HSE06 run on hexagonal Mg2Ni3In [P63/mmc, hexagonal], (10-10) facet, 8.8 Å film finished: work function = 3.80 eV